monoclinic Ba4CuNiTi2O12 (space group C2/m) was studied in r²SCAN, where its heat of formation equals -2.5 eV/atom.
Within r²SCAN+rVV10, trigonal Bi2Zn2Sb4Te4Se3S4 (space group P-3m1) is found to have a heat of formation of -0.4 eV/atom.